Q: What does DFT (r2SCAN) give for P at the (21-31) twin boundary in hcp Ru (substituting for Ru 1.3 Å from the boundary plane, one solute atom per 0.93 nm²) (remark: this method missed its lab check)?
A: The segregation energy from a substitutional site in bulk Ru (negative if bound) is -1.84 eV.